Gd2SiO5 (space group P21/c), Al substituting for Si, 1 in 4 by DFT (PBEsol) => a-axis length 9.167 Å, b lattice parameter 6.964 Å, cell parameter along the c axis 6.736 Å, mean dopant–neighbour distance over the 4 closest atoms 1.756 Å, volume change per atom 0.943 %